{"compound": "Cd2Hg3S3Se2", "space_group": "Imm2", "method": "evGW@r2SCAN", "calculated band gap [eV]": 0.47}
{"compound": "Nb2TiMo", "space_group": "P4/mmm", "method": "HSE", "calculated band gap [eV]": 0.00}
{"compound": "TbPtC2", "space_group": "Amm2", "system": "uniaxial [100] strain of +2%, laterally clamped", "method": "GGA-PBEsol", "calculated band gap [eV]": 0.00}
{"compound": "Zr2MoSi2", "space_group": "P4/mbm", "system": "+3.6% [110]/[001] shear strain", "method": "GGA-PBEsol", "calculated band gap [eV]": 0.00}
{"compound": "Mn2B3", "space_group": "Cmcm", "system": "antiferromagnetic order between adjacent (001) planes", "method": "HSE", "calculated band gap [eV]": 0.00}
{"compound": "Fe4Ga3Ge", "space_group": "P4/mmm", "method": "AM05", "calculated band gap [eV]": 0.00}
{"compound": "Fr2ZnCdAs2", "space_group": "P-6m2", "method": "r2SCAN+D4+SOC", "calculated band gap [eV]": 0.00}
{"compound": "C8H10N14O4", "space_group": "P-1", "system": "under biaxial strain of +2% in the (001) plane", "method": "vdW-DF", "calculated band gap [eV]": 2.13}